Formula; Case; Method; Remark; Result
α-quartz SiO2; hydrogen-vacancy pair (H(i)–V(Si)), Q = +1, S = 1, ~C1; HSE06; "such values missed their lab check; not corrected for spin contamination; values under 150 MHz may be the supercell's"; "axial ZFS DSS from the spin-spin interaction alone 59904 MHz; spin-spin ZFS parameter abs(ESS) 46 MHz"
O interstitial defect in amorphous InGaZnO4; at a site where it rests at charge 0 as a peroxide ion, with O bonded to Ga at 2.00 Å, Zn at 2.28 Å, and O bonded to Ga at 1.93 Å, Zn at 2.14 Å, In at 2.43 Å; HSE06; "a learned potential made the glass; not checked against measurements, and a related check on crystals missed; a single hole may be bound too weakly; one site in one model; includes a lasting rearrangement of the glass; a lower form of another sort isn't counted"; "E_CBM - E(1-/2-) 1.50 eV; E(1-/2-) - E_VBM 0.85 eV"